Computed values

Q: What does r2SCAN give for orthorhombic iridium diselenide (space group Pnma, no. 62)?
A: The bulk modulus B0 is 99 GPa.

Task: estimate the r2SCAN+rVV10 result for SrAu2Bi4 (space group Cmmm).
Answer: bulk modulus B0 52 GPa

Task: estimate the r2SCAN result for orthorhombic Al3Co4Ge (space group Pmmm, no. 47).
Answer: bulk modulus B0 186 GPa

Task: estimate the r2SCAN result for hexagonal Y2Zn6Zr (space group P6/mmm, no. 191).
Answer: bulk modulus B0 85 GPa

Task: estimate the r2SCAN+rVV10 result for tetragonal tin antimonide (space group I4mm, no. 107).
Answer: bulk modulus B0 50 GPa

Q: What does r2SCAN+rVV10 give for Sr3LaSb3 (space group Cc)?
A: The bulk modulus B0 is 41 GPa.

Q: What does r2SCAN give for tetragonal Cu2La3 (space group I4/mmm, no. 139)?
A: The bulk modulus B0 is 41 GPa.

Task: estimate the r2SCAN result for tetragonal Ga4Ti3 (space group I4/mmm, no. 139).
Answer: bulk modulus B0 120 GPa

Task: estimate the r2SCAN+rVV10 result for hexagonal ordered CaAs0.5P0.5 (space group P-6m2, no. 187).
Answer: bulk modulus B0 52 GPa

Task: estimate the r2SCAN+U result for rhombohedral AsCuNi2O6 (space group R3, no. 146).
Answer: bulk modulus B0 197 GPa

Q: What does r2SCAN give for Hf2FePd (space group P4/mmm)?
A: The bulk modulus B0 is 153 GPa.

Task: estimate the r2SCAN result for orthorhombic Au2Ca2Ga (space group Immm, no. 71).
Answer: bulk modulus B0 63 GPa